With HSE, we obtain for GaAl4N5 (space group #82) a calculated energy band gap of 4.59 eV.
Calculations on Ca2ZnNAs (space group #11) with N12 yield a calculated direct band gap of 0.714 eV.
Calculations on the point defect Au(Al) in AlB2 (space group #191) (4.17% Au) with LAK yield an electronic DOS in a window of about ±0.4 eV centered on the Fermi energy of 0.128 states/eV per atom.
With vdW-DF, we obtain for Ba2SrAl2SnO9 (space group #164) (remark: doubtful: it includes the strain energy of another functional's geometry) a ΔH_mix relative to Sr3Al2SnO9 (P-3m1) and Ba3Al2SnO9 (P-3m1) of 1.695 meV per atom.
With GGA-PBEsol, we obtain for the (100) Co3Ag2Al surface (space group #12) (16.2 Å film) (remark: doubtful: the cells may differ in a second way, such as a distortion that only some of them made, so their differences needn't come from the stated change) a magnetic moment of 0.76 μB/atom.
With HSE, we obtain for the (001) IrPTe surface (space group #198) (6.0 Å film) a calculated direct band gap of 0.969 eV.
Calculations on the point defect Vac(In)^× in Li2InGaSe4 (space group #82) (40-atom cell, from the pure elements) with HSE (remark: doubtful: it includes the strain energy of another functional's geometry) yield a ΔEf of 5.35 eV.
Calculations on the point defect Vac(Cu)^× (site 2 of 4) in Ag2Cu7Al3 (space group #44) (36-atom cell, from the pure elements) with r²SCAN yield a ΔEf of 0.76 eV.
Calculations on the (010) MgCd2O3 surface (space group #9) (15.6 Å film) with HSE yield a calculated direct band gap of 2.242 eV.
Calculations on the (110) Au8Zn2Sn surface (space group #12) (7.7 Å film) with mBEEF (remark: doubtful: it includes the strain energy of another functional's geometry) yield a surface energy per unit area of 0.69 J m⁻².
With GGA-PBEsol, we obtain for the (11-20) KRhSe2 surface (space group #160) (9.6 Å film) a surface energy per unit area of 0.73 J m⁻².
With GGA-PBEsol, we obtain for Ba4Sr2N3H3 (space group #12) a ΔEf of -0.63 eV/atom.
Calculations on the (100) HfAuN surface (space group #139) (7.7 Å film) with HSE yield a calculated energy band gap of 0.00 eV.
With LDA, we obtain for MnFeSnF6 (space group #5) a maximum local spin moment of 4.565 μ_B.
With EV93, we obtain for the (101) Ba2CaCu2ZnO6 surface (space group #123) (7.3 Å film) a work function φ of 3.20 eV.
Calculations on CsTl3K4S4 (space group #6) with GGA-PBEsol yield a ΔEf of -0.79 eV/atom.
With r²SCAN, we obtain for the (11-20) TaCrAlC surface (space group #187) (4.5 Å film) (remark: doubtful: the cell's symmetry or starting geometry may have kept it from a lower structure) a mean NN distance of 2.143 Å, a vertical distance between the film's topmost and bottommost nuclei of 2.964 Å and a minimum distance between any two atoms of 1.901 Å.
Calculations on a sheet of Ge4SSe2Te (space group Pm) (1 layer) with HSE yield a calculated energy band gap of 1.75 eV.
Calculations on the (010) surface of Na3SbCo2O6 (space group C2/m) (9.1 Å film) with HSE yield a magnetic moment of 0.50 μB/atom.
With PBEsol+DMFT, we obtain for the (110) Fe4Ge surface (space group #87) (13.1 Å film) a max. long-lived d moment (PM state) of 2.368 μ_B and a maximum instantaneous local moment of a d shell of 2.645 μ_B.
Calculations on the point defect Vac(Rh)^× in RhCo2Ni (space group #99) (32-atom cell) with r²SCAN yield a mean outward displacement of first-shell atoms from the defect site of -0.042 Å and a greatest distance moved by any host atom of 0.122 Å.
Calculations on the point defect Au(Ni) in Ni2VPO7 (space group #8) (1 in 6) with r2SCAN-L yield a net spin magnetic moment per cell of 9 μ_B and a maximum local spin moment of 1.649 μ_B.
Calculations on MgAg2GeS4 (space group #82) with HSE yield a calculated widest DOS gap near the Fermi level EF of 2.453 eV and a calculated E_LUMO − E_HOMO of 2.453 eV.
Calculations on the point defect Sn(Ti) (site 2 of 2) in D024 TiPt3 (1 in 8) with r²SCAN (remark: doubtful: the average over energy may be far from the value at the Fermi level itself, and can even change the other way) yield an electronic DOS in a window of about ±0.4 eV centered on the Fermi energy of 0.463 states/eV per atom.
Calculations on the point defect Mn(Ir) (site 2 of 2) in Ru3Ir2 (space group #187) (25% Mn) with HSE yield an electronic DOS in a window of about ±0.4 eV centered on the Fermi energy of 0.676 states/eV per atom.
With r²SCAN, we obtain for the point defect F(i)^× in Cd6SSe2Te3 (space group #21) (24-atom cell) a greatest distance moved by any host atom of 0.239 Å.
Calculations on Np2Ni2In (space group #127) with HSEsol (remark: not the ground state) yield an electronic DOS in a window of about ±0.2 eV centered on the Fermi energy of 0.615 states/eV per atom, an electron spin polarization in an energy window around EF of 31.76 % and a maximum local spin moment of 3.540 μ_B.
With r²SCAN, we obtain for the (11-20) surface of MoRhCo2 (space group P3m1) (4.0 Å film) a surface energy per unit area of 2.40 J m⁻².
Calculations on the (101) BiTeS2O surface (space group #129) (11.3 Å film) with r2SCAN-L (remark: doubtful) yield an electronic DOS in a window of about ±0.2 eV centered on the Fermi energy of 0.231 states/eV per atom.
Calculations on a thin (100)-oriented layer of RuCuAl4 (about 12 Å thick) with GGA-PBEsol yield a work function φ of 4.30 eV.
Calculations on SrSiVBiO8 (space group #143) with G0W0+BSE yield a lowest direct exciton binding energy of 1.099 eV, an EX (lowest bright state) of 2.658 eV and a refractive index at λ = 589 nm from the Bethe–Salpeter equation of 2.151.
With GGA-PBEsol, we obtain for a thin (10-11)-oriented layer of CoNi2Al2 (about 9 Å thick (on the ordered crystal's own axes)) an a-axis lattice constant of 2.634 Å, a unit-cell parameter b of 19.41 Å, a mean NN distance of 2.328 Å and a geometric thickness (center to center of the outermost atoms) of 7.485 Å.